DFT results

An O atom (neighbours Ga at 1.86 Å (which has 4 O), In at 2.09 Å (5 O), In at 2.14 Å (6 O)) in am-InGaZnO₄ (pristine, quenched model 8, 1 eV broadening, energies calibrated against the measured ZnO peak) was studied in r2SCAN with half a core hole (remark: not checked against measurements; a learned potential made the glass), where its peak cross-section of the O K-edge absorption (1st of 3 peaks) equals 0.74 Mb, its peak cross-section of the O K-edge absorption (2nd of 3 peaks) equals 1.31 Mb and its peak cross-section of the O K-edge absorption (3rd of 3 peaks) equals 0.79 Mb.

Within r2SCAN-D4//ωB97X-D3(BJ), dissociative electron capture by gaseous NbCl₅(PH₃) to give NbCl₄(PH₃)⁻ and atomic chlorine (remark: not checked against measurements) is found to have a thermochemical threshold energy at 0 K of 0.72 eV.